DFT results

DFT-r2SCAN run on hexagonal LaIr [P63/mmc] finished: ρλ along the worst axis = 28.4 ×10⁻¹⁶ Ω m²
DFT-r2SCAN run on rhombohedral RhPd2AuIn4 [R-3m] finished: ρλ along the worst axis = 11.3 ×10⁻¹⁶ Ω m²
DFT-r2SCAN run on tetragonal Ti2FePd9 [P4/mmm] finished: ρλ along the worst axis = 35.8 ×10⁻¹⁶ Ω m²
DFT-r2SCAN run on TbMo6Se8 [R-3] finished: ρλ along the worst axis = 104 ×10⁻¹⁶ Ω m²
DFT-r2SCAN run on tetragonal Nb2CuSn [P4/mmm] finished: ρλ along the worst axis = 13.0 ×10⁻¹⁶ Ω m²
DFT-r2SCAN run on tetragonal BaLaRuIn2 [P4/mmm] finished: ρλ along the worst axis = 22.3 ×10⁻¹⁶ Ω m²
DFT-r2SCAN run on monoclinic Nb2RuPt6 [C2/m] finished: ρλ along the worst axis = 16.4 ×10⁻¹⁶ Ω m²
DFT-r2SCAN run on Ta3MoZn8 [P3m1] finished: ρλ along the worst axis = 26.1 ×10⁻¹⁶ Ω m²
DFT-r2SCAN run on YAu4GaAl2 [R-3m] finished: ρλ along the worst axis = 38.8 ×10⁻¹⁶ Ω m²
DFT-r2SCAN run on Ca2FeRh2 [Immm] finished: ρλ along the worst axis = 30.0 ×10⁻¹⁶ Ω m²
DFT-r2SCAN run on orthorhombic V12Al3Sb [Pmmm] finished: ρλ along the worst axis = 20.9 ×10⁻¹⁶ Ω m², charge-current spin polarization Pj = -2 %
DFT-r2SCAN run on monoclinic Pd5Bi [C2/m] finished: ρλ along the worst axis = 19.7 ×10⁻¹⁶ Ω m²